With a mean-field microkinetic model on rev-vdW-DF2 (worse than guessing on published processes), we obtain for the [RhCl(PF3)2]2/Si3H8 thermal ALD process for RhSi on Si-terminated RhSi(011) (MnP type, b < a < c setting) (doses: 10 Pa for 2 s then 100 Pa for 10 s, with 5 s purges) (remark: this model missed its lab check; growth from the precursor alone may be false; some by-products' volatility is assumed; saturation is unsure, as dense layers rebuild the surface; no growth of RhSi; that may be false, as this functional puts deposition too far uphill) a net Rh deposition per ALD cycle at 100 °C of 0.00 atoms/nm², a net Si deposition per ALD cycle at 100 °C of 0.00 atoms/nm², a net Rh deposition per ALD cycle at 200 °C of 0.044 atoms/nm² and a net Si deposition per ALD cycle at 200 °C of 0.058 atoms/nm².
With a mean-field microkinetic model on RPBE//rev-vdW-DF2 (worse than guessing on published processes), we obtain for plasma-free ALD of Rh metal on Rh(211) with [RhCl(PF3)2]2 and O2 (doses: 10 Pa for 2 s then 100 Pa for 10 s, with 5 s purges) (remark: this model missed its lab check; every site acts as a step edge in the model; saturation is unsure, as dense layers rebuild the surface; no growth of Rh; that may be false, as this functional puts deposition too far uphill; the outcome rests on a by-product's vapour pressure, which is very unsure; a gap in growth may be false, as a full layer can jam in the model) a net Rh deposition per ALD cycle at 400 °C of -0.018 atoms/nm².